First-principles data

Within DFT (r2SCAN), the neutral silver vacancy (VAg) in Ag₂HgSe₂ (P2₁/c) is found to have a change in total supercell magnetisation on introducing a vacancy of 0.00 μ_B.
The (0001) facet of B₄ScV (P6/mmm) was studied in DFT (PBEsol), where its surface energy per unit area equals 3.54 J m⁻².
The (111) facet of La₂NiO₄ (Cmce) was studied in r²SCAN+U, where its surface energy per unit area equals 1.06 J m⁻².
gamma-tin difluoride (P4₁2₁2) was studied in derived from HSE06+D3, and from the study of self-trapping (r²SCAN, with the carrier's self-interaction removed), with any spin-orbit correction, where its theoretical conduction band minimum relative to the small hole polaron level, with any spin-orbit correction to E_g equals 1.78 eV.